First-principles data

Calculations on RbNpCl5 (space group C2/c) with r²SCAN+U yield an occupied Cl 3p band center relative to the valence band maximum of -1.64 eV.
With r²SCAN+rVV10, we obtain for CaSn5Te6 (space group C2/m) an occupied Te 5p band center relative to the valence band maximum of -2.91 eV.
Calculations on CeCd3As3 (space group Cmcm) with r²SCAN+rVV10 yield an occupied As 4s band center relative to the valence band maximum of -10.84 eV, an occupation n_4p per As atom of 4.4 and an occupied As 4p band center relative to the valence band maximum of -2.54 eV.
Calculations on Tl2YP2S7 (space group C2/c) with r²SCAN+rVV10 yield an occupied S 3p band center relative to the valence band maximum of -2.26 eV.
With r²SCAN+rVV10, we obtain for KAcNb6Cl18 (space group R3) an occupied Nb 4d band center relative to the valence band maximum of -3.20 eV, an occupation n_3p per Cl atom of 5.3 and an occupied Cl 3p band center relative to the valence band maximum of -4.36 eV.
With r²SCAN+rVV10, we obtain for Cs2Li2PuTe4 (space group C2/m) an occupied Te 5s band center relative to the valence band maximum of -9.79 eV, an occupation n_5p per Te atom of 4.8 and an occupied Te 5p band center relative to the valence band maximum of -1.21 eV.
Calculations on Rb2CdSiTe4 (space group I-42m) with r²SCAN+rVV10 yield an occupied Te 5s band center relative to the valence band maximum of -10.15 eV, an occupation n_5p per Te atom of 4.7 and an occupied Te 5p band center relative to the valence band maximum of -1.49 eV.
With r²SCAN+rVV10, we obtain for Pb2Br3Cl (space group C2/m) an occupied Cl 3p band center relative to the valence band maximum of -2.03 eV.
With r²SCAN+rVV10, we obtain for Cs2CeI4Cl2 (space group C2/m) an occupied I 5p band center relative to the valence band maximum of -1.00 eV, an occupation n_3p per Cl atom of 5.4 and an occupied Cl 3p band center relative to the valence band maximum of -2.16 eV.